CrO2, (001) film, about 7 Å thick | r²SCAN | CBM depth below vacuum 6.3 eV
hafnon (hafnium silicate), (110) facet, 7.0 Å film | HSE06@PBE | CBM depth below vacuum 3.1 eV
Cd2SSe [P3m1], (11-20) facet, 8.6 Å film | LDA | CBM depth below vacuum 4.5 eV
GaAl4AsSb4 [P1], (010) surface, 4.3 Å film | r²SCAN | CBM depth below vacuum 3.7 eV
MgHg4S5 [I-4m2], (100) facet, 6.2 Å film | PBE+D3 | CBM depth below vacuum 3.9 eV
aluminum tantalate [C2/c], (010) facet, 5.0 Å film | GGA-PBE | CBM depth below vacuum 3.7 eV
chromium silicon telluride, neutral Cr on the Si site (Cr_Si) in a sheet, 30-atom cell | HSE (remark: doubtful: the step to a band edge, which was taken from another method's bands, may not hold here) | CBM depth below vacuum 5.0 eV
Ga3SbAs2 [P3m1], (11-20) surface, 8.4 Å film | HSE | CBM depth below vacuum 3.7 eV
wurtzite AlN [P63mc], (11-20) surface, 4.7 Å film | vdW-DF-cx | CBM depth below vacuum 3.4 eV [measured: AlN (P63mc): electron affinity 1.9 eV]
vacancy-ordered double perovskite cesium hexachlorostannate, (111) facet, 6.0 Å film | GGA-PBEsol | CBM depth below vacuum 3.9 eV
Pb2SSe [P4/mmm], (110) facet, 9.0 Å film | HSEsol | CBM depth below vacuum 3.6 eV
TiGeO4 [P21/c], (001) surface, 4.9 Å film | TPSS | CBM depth below vacuum 4.5 eV
Ga2GeSiO7 [Cm], (010) facet, 12.4 Å film | GGA-PBEsol | CBM depth below vacuum 4.9 eV
2H-silicon carbide [P63mc], (10-10) facet, 21.4 Å film, hydrogen-capped | GGA-PBE | CBM depth below vacuum 2.5 eV
ScCuS2 [P3m1], (11-20) facet, 9.4 Å film | GGA-PBE | CBM depth below vacuum 3.9 eV
SnGeO4 [P21/c], (010) facet, 7.0 Å film | HSE06@PBE | CBM depth below vacuum 6.2 eV
CdCl2-type cobalt chloride [R-3m], sheet, 1 layer | rVV10 | CBM depth below vacuum 6.1 eV
CaGaAl2As [P3m1], (11-20) facet, 4.2 Å film | LDA | CBM depth below vacuum 3.8 eV
Ga3PAs2 [Imm2], (100) facet, 3.9 Å film | HSE03 | CBM depth below vacuum 3.5 eV
InGaSeTe [R3m], sheet, 1 layer | r2SCAN+D3(BJ) (remark: doubtful) | CBM depth below vacuum 4.0 eV
WS2, V substituting for W in a sheet, 8.33% V | HSE (remark: doubtful: the k-mesh, or the interpolation on it, may be too coarse) | CBM depth below vacuum 5.7 eV
Ba2CdAs2 [Cmc21], (100) facet, 4.6 Å film | GGA-PBE | CBM depth below vacuum 1.4 eV
InGaP2 [P3m1], (11-20) facet, 4.0 Å film | HSE06@PBE | CBM depth below vacuum 3.5 eV
CdGePAs [R3m], (11-20) facet, 4.1 Å film | GGA-PBE | CBM depth below vacuum 4.3 eV
wurtzite GaP [P63mc], (11-20) surface, 3.8 Å film | PBEsol+D3(BJ) | CBM depth below vacuum 3.9 eV [measured: GaP (F-43m): electron affinity 4 eV (300 K)]
In3GaP4 [R3m], (11-20) facet, 10.2 Å film | PBE+D3 | CBM depth below vacuum 4.0 eV
6H-zinc sulfide, (10-10) facet, 4.4 Å film | GGA-PBE | CBM depth below vacuum 4.2 eV [measured: ZnS (zincblende, F-43m): electron affinity 3.9 eV]
boron oxide [R-3c], sheet, 3 layers | r2SCAN+rVV10 | CBM depth below vacuum 1.9 eV
WAsBr, P incorporated on the As sublattice (P_As) in a sheet, under +2% of biaxial strain in its plane, 1 in 12 | vdW-DF-cx (remark: doubtful) | CBM depth below vacuum 5.3 eV
t-lanthanum vanadate, (100) facet, 3.8 Å film | r²SCAN | CBM depth below vacuum 3.3 eV
antifluorite lithium sulfide, (110) facet, 6.0 Å film | HSE06@PBE | CBM depth below vacuum 1.9 eV
lanthanum gallate, (100) film, about 8 Å thick, with Se for the outermost O | SCAN | CBM depth below vacuum 4.7 eV